{"compound": "bilayer of GaSe-type Ga2SSe (Se-Ga-Ga-S from the bottom) on HfS2 in AbC AbbA stacking", "system": "stacking sequence read from the bottom up, capital letters denote anions, lattice-matched by strain", "method": "rev-vdW-DF2", "remark": "not checked against measurements", "electrostatic potential step (vacuum above minus below) [mV]": -197.0, "interlayer shear mode of rigid layers [cm-1]": 15.3, "interlayer breathing mode of rigid layers [cm-1]": 29.5}
{"compound": "ZrS2/MgCl2 heterostructure (ZrS2 bottom, MgCl2 top), layers parallel, AbC CaB stacking", "system": "stacking sequence read from the bottom up, capital letters denote anions, lattice-matched by strain", "method": "HSE06-D3(BJ) on r²SCAN+rVV10 geometries", "remark": "not checked against measurements", "electrostatic potential step (vacuum above minus below) [mV]": 73.3}
{"compound": "SnSSe (Se-Sn-S from the bottom) on ZrSe2 bilayer in AbC BcA stacking", "system": "stacking sequence read from the bottom up, capital letters denote anions, lattice-matched by strain", "method": "optB86b-vdW", "remark": "not checked against measurements", "electrostatic potential step (vacuum above minus below) [mV]": -415.4, "interlayer shear mode of rigid layers [cm-1]": 12.4, "interlayer breathing mode of rigid layers [cm-1]": 30.5}
{"compound": "bilayer of GaSe-type In2SSe (S-In-In-Se from the bottom) on InSe in AbbA CbbC stacking", "system": "stacking sequence read from the bottom up, capital letters denote anions, lattice-matched by strain", "method": "rev-vdW-DF2", "remark": "not checked against measurements", "electrostatic potential step (vacuum above minus below) [mV]": 161.7, "interlayer shear mode of rigid layers [cm-1]": 15.2, "interlayer breathing mode of rigid layers [cm-1]": 23.0}
{"compound": "bilayer of SnSSe (S-Sn-Se from the bottom) in AbC CbA stacking", "system": "site letters run upward through the stack, cations lowercase and anions uppercase", "method": "optB86b-vdW", "remark": "not checked against measurements", "electrostatic potential step (vacuum above minus below) [mV]": 673.6}
{"compound": "antiparallel bilayer of H-WTe2 on SnS2 midway between AbC AcA and AbC BaB stacking", "system": "stacking sequence read from the bottom up, capital letters denote anions, lattice-matched by strain", "method": "HSE06-D3(BJ) on r²SCAN+rVV10 geometries", "remark": "not checked against measurements; rough, as the gap is nearly or fully closed", "electrostatic potential step (vacuum above minus below) [mV]": 39.9}
{"compound": "bilayer of GaSe-type Ga2SeTe (Se-Ga-Ga-Te from the bottom) in AbbA CaaC stacking", "system": "site letters run upward through the stack, cations lowercase and anions uppercase", "method": "rev-vdW-DF2", "remark": "not checked against measurements", "electrostatic potential step (vacuum above minus below) [mV]": 693.5, "interlayer shear mode of rigid layers [cm-1]": 12.1, "interlayer breathing mode of rigid layers [cm-1]": 22.9}
{"compound": "two-layer stack of MgBr2 atop HfSe2 in the antiparallel registry lying halfway between AbC AcB and AbC BaC", "system": "stacking sequence read from the bottom up, capital letters denote anions, lattice-matched by strain", "method": "rev-vdW-DF2", "remark": "not checked against measurements", "electrostatic potential step (vacuum above minus below) [mV]": 110.9}
{"compound": "bilayer of PtSSe (S-Pt-Se from the bottom) in AbC CbA stacking", "system": "site letters run upward through the stack, cations lowercase and anions uppercase", "method": "HSE06-D3(BJ) on r²SCAN+rVV10 geometries", "remark": "not checked against measurements", "electrostatic potential step (vacuum above minus below) [mV]": 1507.4}
{"compound": "HfSSe (S-Hf-Se from the bottom) on ZrS2 bilayer in AbC AbC stacking", "system": "stacking sequence read from the bottom up, capital letters denote anions, lattice-matched by strain", "method": "rev-vdW-DF2", "remark": "not checked against measurements", "electrostatic potential step (vacuum above minus below) [mV]": 23.9, "interlayer shear mode of rigid layers [cm-1]": 18.5, "interlayer breathing mode of rigid layers [cm-1]": 36.5}
{"compound": "heterobilayer of PtSSe over PtS2, stacked AbC AcB, with atomic planes S, Pt, Se from the bottom up in the upper layer", "system": "stacking sequence read from the bottom up, capital letters denote anions, lattice-matched by strain", "method": "HSE06-D3(BJ) on r²SCAN+rVV10 geometries", "remark": "not checked against measurements", "electrostatic potential step (vacuum above minus below) [mV]": 846.4}
{"compound": "heterobilayer of HfSSe over HfS2, stacked AbC BaC, with atomic planes Se, Hf, S from the bottom up in the upper layer", "system": "stacking sequence read from the bottom up, capital letters denote anions, lattice-matched by strain", "method": "optB86b-vdW", "remark": "not checked against measurements", "electrostatic potential step (vacuum above minus below) [mV]": -71.7, "interlayer shear mode of rigid layers [cm-1]": 12.7, "interlayer breathing mode of rigid layers [cm-1]": 29.5}